CoNiAl2 [P4/mmm] by r2SCAN => net spin moment 0.18 μB/atom
half-Heusler ZrCoSb by HSE06 => calculated band gap 1.57 eV
Fr₂NaBiI₆ [Fm3̄m, #225] by r2SCAN+rVV10 shifted to the HSE06 gap => lowest photon energy with direct absorption coefficient α_dir ≥ 10 μm⁻¹ 3.38 eV, α_dir(589 nm) 0.00 per μm, ideal solar cell efficiency for a 0.5 μm thick absorber with direct absorption only 2.2 %
Cs2CaTe2 [Ibam] by r2SCAN+rVV10 => density of states effective mass for electrons 0.31 mₑ, effective conduction band density of states (300 K) 4.4e+18 per cm³, energy of the next conduction band above the lowest one 0.50 eV, effective mass of a hole (m*_h) 1.3 mₑ, m_dh* 1.4 mₑ, N_v at 300 K 4.2e+19 per cm³
Ra₂Fe₂OSe₂F₂ [I4/mmm, #139] by r2SCAN => 2p orbital population per F atom (occupied states) 5.8, centre of gravity of the occupied F 2p states with respect to the top of the valence band -5.31 eV
CsRbPtSe₂ [Imm2, #44] by r2SCAN => r²SCAN energy gap without spin-orbit interaction 1.27 eV
Sr₄Cu₃Ga [Pmm2, #25] by r2SCAN => stiffness coefficient c11 51.9 GPa, stiffness coefficient c12 26.7 GPa, stiffness coefficient c13 23.4 GPa, stiffness coefficient c22 38.3 GPa, stiffness coefficient c23 24.2 GPa, stiffness coefficient c33 30.3 GPa
K3LaU2Te6 [C2/m] by r2SCAN+rVV10 => formation energy -1.42 eV/atom
AgAuSe₄ [P2/c, #13] by r2SCAN+SOC => r2SCAN-calculated gap including spin-orbit effects 0.22 eV
CsTlSn₂Cl₆ [C2/c, #15] by r2SCAN+rVV10 => V_zz at the Cs nucleus -4.58 ×10²¹ V/m², Cs-site field-gradient asymmetry parameter 0.32, unsigned quadrupole coupling constant (QCC) of Cs 0.380 MHz, highest Cs NQR frequency 0.081 MHz, V_zz at the Tl nucleus -11.4 ×10²¹ V/m², Tl-site field-gradient asymmetry parameter 0.13
BaCuThS₄ [P2₁/m, #11] by HSE06 => calculated E_gap with SO coupling 0.00 eV
BaPd₄Ga₈ [I4/mmm, #139] by r2SCAN => average volume per atom 17.3 Å³ per atom